DFT results

When a rearranged form of bare β-Ga2O3(010), after adsorbing 10.2 HCl per nm² (1.37 nm² cell) is calculated with r²SCAN+rVV10 (remark: a rebuilt layer, which a real surface needn't reach; from a provisional projection), the mean post-modification ICOHP of the unbroken back bonds to oxygen for a lifted surface gallium atom bonded to 3 of the added chlorine atoms is -4.94 eV.